Within r2SCAN, Sr on Hf's site next to interstitial Cu in monoclinic HfO2 [P21/c] (charge +1) is found to have a Q_O (Bader, single atom at r = 4.1 Å from the defect centre) of -1.34 e, a Q_Hf (Bader, single atom at r = 4.5 Å from the defect centre) of 2.65 e and a Q_O (Bader, single atom at r = 4.7 Å from the defect centre) of -1.34 e.